{"formula": "Ca2NiCu3Ga4", "sg": "P-4m2", "xc": "DFT-HSE06", "remark": "doubtful: it includes the strain energy of another functional's geometry", "E_f [eV atom⁻¹]": -0.32}
{"formula": "LiZrIrSn", "sg": "F4̄3m", "xc": "DFT-PBEsol", "static k value": 27.6}
{"formula": "BaAl₂ZrO₆", "sg": "R3̄", "xc": "DFT-r2SCAN", "V/N [Å³/atom]": 14.4}
{"formula": "RbCuScF₆", "sg": "P312", "case": "in the RbCuAlF₆ lattice", "xc": "PBEsol+DMFT", "largest paramagnetic-state d-shell local moment at long times [μ_B]": 0.955, "max. d-shell μ_inst [μ_B]": 0.979}
{"formula": "BaCaMg₄As₄", "sg": "Cmme", "xc": "DFT-HSE06", "calculated direct gap E_g,dir [eV]": 1.282}
{"formula": "Zr₄HfVN₆", "sg": "C2/m", "xc": "DFT-r2SCAN", "θ_D from the mean sound velocity [K]": 484.6}
{"formula": "WNiCu", "sg": "Cmmm", "xc": "DFT (LDA)", "near-Fermi-level density of states (DOS, window half-width ≈ 0.2 eV) [states/eV per atom]": 0.880}
{"formula": "Nb₄Ru₂NiAl₉", "sg": "P4mm", "xc": "DFT-PBEsol", "lowest q = 0 optical phonon frequency ν_opt (minus sign if imaginary) [1/cm]": 71.91}
{"formula": "V7Rh", "sg": "I4/mmm", "xc": "DFT-r2SCAN", "a-axis lattice constant [Å]": 4.209, "c-axis lattice parameter [Å]": 11.93, "mass density [g/cm^3]": 7.217, "average distance from each atom to its closest neighbor [Å]": 2.549, "shortest center-to-vertex distance in the V coordination polyhedron [Å]": 2.535, "longest V bond length in the first coordination shell [Å]": 3.041}
{"formula": "C₃Si₃N₈", "sg": "P6̄", "xc": "DFT-HSE06", "calculated direct gap E_g,dir [eV]": 4.003}
{"formula": "SrHfN₂O₈", "sg": "P3̄", "xc": "RPA@r2SCAN", "E_f [eV atom⁻¹]": -1.34}
{"formula": "Ga4Al3As7", "sg": "C2", "case": "C2 order with 48% unlike pairs", "xc": "DFT-PBEsol", "E_f [eV atom⁻¹]": -0.36}
{"formula": "Mg₄Zn₃O₇", "sg": "R3m", "case": "(112̄0) biaxial strain, ε = -1.5%", "xc": "DFT-PBEsol", "V/N [Å³/atom]": 9.3}
{"formula": "KRuBi₂O₆", "sg": "R3", "xc": "GAM", "magnetic moment [μB/atom]": 0.30}
{"formula": "Pb₂CdSnSe₂S₂", "sg": "Pm", "case": "(100) biaxial strain, ε = -0.8%", "xc": "DFT-PBEsol", "V/N [Å³/atom]": 24.7}
{"formula": "WPd3", "sg": "Pm-3n", "case": "on the lattice of WNi3", "xc": "DFT-r2SCAN", "average distance from each atom to its closest neighbor [Å]": 2.342, "average nearest-neighbor distance at the 14-coordinate Pd site [Å]": 2.644}
{"formula": "famatinite Cu₃SbS₄", "case": "uniaxial [110] strain of -1.6%", "xc": "DFT (LDA)", "near-Fermi-level density of states (DOS, window half-width ≈ 0.2 eV) [states/eV per atom]": 0.171}
{"formula": "dolomite CaMgC2O6", "sg": "R-3", "case": "-0.8% uniaxial strain along [11-20]", "xc": "DFT-PBEsol", "remark": "doubtful: two programs disagree under PBEsol", "m_e* [m_0]": 1.81}
{"formula": "KNbO₃", "sg": "P4mm", "case": "[110]–[001] shear strain: +1.8%", "xc": "vdW-DF2", "remark": "doubtful", "hole eff. mass (directional harmonic avg.) [m_0]": 1.650}
{"formula": "YAg4In", "sg": "Cmmm", "xc": "DFT-PBEsol", "calculated band-gap energy [eV]": 0.00}
{"formula": "NbMo₃Se₇Te", "sg": "P3m1", "case": "(0001) biaxial strain, ε = -2%", "xc": "r2SCAN+D3(BJ)", "out-of-plane strain ε_⊥ for the (0001) orientation [%]": 0.882}
{"formula": "Pt2NiSi", "sg": "Fmmm", "xc": "MS1", "remark": "doubtful: the average over energy may be far from the value at the Fermi level itself, and can even change the other way", "near-Fermi-level density of states (DOS, window half-width ≈ 0.4 eV) [states/eV per atom]": 0.526}
{"formula": "NaSb", "sg": "P21/c", "xc": "DFT-r2SCAN", "average nearest-neighbor distance at the 9-coordinate Na site [Å]": 3.438}
{"formula": "Ti₃Co₂Si₃", "sg": "Cmcm", "case": "uniaxial [010] strain of +1.2%", "xc": "DFT-r2SCAN", "near-Fermi-level density of states (DOS, window half-width ≈ 0.4 eV) [states/eV per atom]": 0.734, "energy relative to the unstrained structure [meV per atom]": 1.113, "σ (uniaxial, tension positive) [GPa]": 2.530}